DFT results

4H-SiC, C vacancy adjacent to substitutional P on the C site, 4H polytype, charge 0, spin 1/2, on the hexagonal site of C and the quasi-cubic site of C, about Cs symmetry, nucleus: Si with 4 C at 1.88 to 1.89 Å, 3.11 Å from the atom with the most spin, mean of 2 alike by r2SCAN on HSE06 geometries (remark: this charge is never the stable one) => spin density integrated over the atom's Voronoi cell 0.006 electrons
surface reaction CH3C(CH2)O* + O* ⟶ CH3C(CH)O* + OH* on the Ru(0001) slab by harmonic transition-state theory on optB88-vdW//rev-vdW-DF2 (remark: the same calculation in rev-vdW-DF2 missed its lab check on barriers) => base-10 logarithm of the per-site forward rate constant in s⁻¹ at 200 °C and unit coverages 1.0, base-10 logarithm of the per-site forward rate constant in s⁻¹ at 300 °C and unit coverages 3.3, base-10 logarithm of the per-site forward rate constant in s⁻¹ at 400 °C and unit coverages 4.9, log10(k_rev/s⁻¹) at 300 °C, per site at unit coverages 5.2